First-principles data

- monoclinic HfO2, Al–Nb complex (Al_{Hf}–Nb_{Hf}), lowest-energy structure taken separately for each charge: hybrid DFT (HSE06) (remark: not checked against measurements) lowest eigenvalue of the elastic dipole tensor in charge state 0 (positive for lattice expansion) -19.3 eV, second-largest principal component of the elastic dipole tensor for charge state 0 (positive if the defect expands the lattice) -11.9 eV, P_1 in the 0 charge state (elastic dipole principal values ordered P_1 ≥ P_2 ≥ P_3, positive for dilatation of the crystal) -6.4 eV